Computed values

1. NaCuAl<sub>2</sub>Si (I4/mmm, no. 139): r²SCAN volumetric mass density 3.22 g/cm3, energy relative to competing phases 78 meV per atom, E<sub>coh</sub> per atom 3.47 eV/atom, DOS at the Fermi level 0.16 per eV per atom